HSE06, on the structure from r2SCAN+U run on Ni₂Co(PO₄)₂ (space group P2₁) finished: ε_inf = 3.13
HSE06 run on GeW₂O₈ (space group P2/c) finished: calculated band gap E_g = 4.24 eV